Computed values

| Compound | Space group | System | Method | Remark | Result |
|---|---|---|---|---|---|
| triclinic ordered CuGa2S3I0.5Br0.5 | P1, no. 1 | under 1.5 GPa | DFT (PBEsol) | - | theoretical E_gap 0.85 eV |
| tetragonal samarium iron germanide (SmFeGe) | P4/nmm, no. 129 | - | N12 | - | magnetic moment per atom 1.95 μB per atom |
| cubic intermetallic V6CoPd | Pm-3, no. 200 | - | OFR2 | - | cell volume per atom 12.8 Å³ per atom |
| monoclinic cobalt platinum palladium silicide (CoPt2PdSi4) | Pm, no. 6 | - | SevenNet-l3i5 (machine-learned potential) | - | G_VRH 37.10 GPa; VRH-averaged elastic modulus E 103.3 GPa; ν (Hill average) 0.392; polycrystalline longitudinal elastic wave velocity vl 4.658 km/s; speed of sound (shear waves, polycrystal) 1.962 km/s; θD^el 271.6 K |
| rhombohedral intermetallic In2CoNiBi2 | R3m, no. 160 | - | MACE-MPA-0 (machine-learned potential) | - | E_f 0.03 eV per atom |
| monoclinic ordered In1.5Al0.5NAs | Pm, no. 6 | at the lattice parameters of Ga3AlN2As2 | r2SCAN meta-GGA | - | DOS within ~0.2 eV of EF 0.134 states/eV per atom |
| cubic intermetallic TaRuPt4 | F-43m, no. 216 | - | DFT (PBEsol) | - | cell volume per atom 15.8 Å³ per atom |
| trigonal MnNiS2O8 | P-3m1, no. 164 | - | r2SCAN meta-GGA | - | magnetic moment per atom 0.58 μB per atom |
| hexagonal intermetallic VPd3 | P6_3/mmc, no. 194 | - | WC | - | DOS within ~0.2 eV of EF 0.914 states/eV per atom; largest on-site spin moment 1.136 Bohr magnetons |
| cubic cesium gallium chloride (CsGaCl3) | Pm-3m, no. 221 | - | DFT-LDA | - | E_f -1.65 eV per atom |
| orthorhombic intermetallic ZnGaSnBi3 | Imm2, no. 44 | - | r2SCAN meta-GGA | - | maximum distance from Zn to its first-shell neighbors 2.718 Å |
| monoclinic CO2 (carbon dioxide) | C2/c, no. 15 | - | r²SCAN+D3(BJ) | doubtful | reciprocal of the direction-averaged inverse hole effective mass 3.316 m_e |